First-principles data

| crystal | symmetry | case | functional | result |
|---|---|---|---|---|
| SrMg2TeO6 | R-3 | pressurized to 2.5 GPa | HSE06 hybrid DFT | theoretical min. direct gap 5.494 eV |
| Fe4Ir | I4/m | ε_[110] = +3%, uniaxial | r2SCAN meta-GGA | cell volume per atom 13 Å³/atom |